First-principles data

the vapor-phase ligand metathesis of SiHI2CH2CH3 with Zn(C2H5)2 giving SiI2(CH2CH3)2 and ZnH(C2H5) was studied in ωB97X-D3(BJ), where its Δ‡S at 298 K and 1 bar (singlet PES, referenced to separated reactants) equals -206.2 J/(mol K) and its ΔZPE‡ (singlet, relative to separated reactants) equals 4.7 kJ/mol. Within ωB97X-D3(BJ), the gas-phase reaction Ru(cyclo[CHCHCHCHN])(EtCp) + SiF(OSiH3)3 → Ru(cyclo[CHCHCHCHN])F + Si(OSiH3)3(cyclo[C(CH2CH3)CHCHCHCH]) (second reactant: a molecular model of a fluoride; surface modeled: silica) is found to have a Δ‡S at 298 K and 1 bar (singlet PES, referenced to separated reactants) of -235.0 J/(mol K) and a ΔZPE‡ (singlet, relative to separated reactants) of 2.1 kJ/mol. Within ωB97X-D3(BJ), the gas-phase protonolysis of the hfac ligand of Rh(hfac)(CO)2 by HCOOH, forming Rh(HCOO)(CO)2 and Hhfac (Hhfac: hexafluoroacetylacetone (enol), hfac: hexafluoroacetylacetonate) is found to have a Δ‡S at 298 K and 1 bar (singlet PES, referenced to separated reactants) of -151.4 J/(mol K) and a ΔZPE‡ (singlet, relative to separated reactants) of -8.3 kJ/mol. Within ωB97X-D3(BJ), the gas-phase abstraction Ru(EtCp)(dmpd) + F → Ru(CH3C(CH2)CHC(CH2)CH2)(EtCp) + HF (dmpd: 2,4-dimethylpentadienyl) is found to have a molar activation entropy from infinitely separated reactants along the doublet reaction path at 1 bar and 298 K of -128.6 J/(mol K) and a change in zero-point energy on going from the free reactants to the doublet transition state of -12.0 kJ/mol. SiF2I2 + HI → SiFI3 + HF (gas-phase protonolysis) was studied in ωB97X-D3(BJ), where its Δ‡S at 298 K and 1 bar (singlet PES, referenced to separated reactants) equals -151.7 J/(mol K) and its ΔZPE‡ (singlet, relative to separated reactants) equals 4.6 kJ/mol. Within ωB97X-D3(BJ), the vapor-phase ligand metathesis of HfI4 with SiH(CH3)3 giving HfHI3 and SiI(CH3)3 is found to have a Δ‡S at 298 K and 1 bar (singlet PES, referenced to separated reactants) of -168.3 J/(mol K) and a ΔZPE‡ (singlet, relative to separated reactants) of 2.9 kJ/mol. Within ωB97X-D3(BJ), SiH(CH3)3 + CH3CH2OH → SiH(CH3)2(OCH2CH3) + CH4 (gas-phase protonolysis) is found to have a Δ‡S at 298 K and 1 bar (singlet PES, referenced to separated reactants) of -159.0 J/(mol K) and a ΔZPE‡ (singlet, relative to separated reactants) of -4.8 kJ/mol. Within ωB97X-D3(BJ), the gas-phase ligand exchange Rh(Me-amd)(CO)2 + GeH4 → RhH(CO)2 + GeH3N(C(CH3)(NCH3))(CH3) (Me-amd: N,N'-dimethylacetamidinate) is found to have a Δ‡S at 298 K and 1 bar (singlet PES, referenced to separated reactants) of -155.9 J/(mol K) and a ΔZPE‡ (singlet, relative to separated reactants) of 6.5 kJ/mol.